First-principles data

Heusler Rh₂CuSn was studied in DFT-r2SCAN, where its strongest Raman line equals 171 cm-1.